Formula & Symmetry & Functional & Total magnetic moment per atom [μB per atom] \\
\hline
Eu6NbO12 & R-3, rhombohedral & r2SCAN & 1.84 \\
Sc3Co2Sn4 & C2/m, monoclinic & r2SCAN & 0.00 \\
NaCoCrF6 & P-31c, trigonal & r²SCAN+U & 0.67 \\
Co2Rh3Ir3 & Immm, orthorhombic & r2SCAN & 0.59 \\